Calculated properties

Q: What does DFT-PBEsol give for HfScZn2 (Fm-3m)?
A: The bulk modulus B_0 is 104 GPa.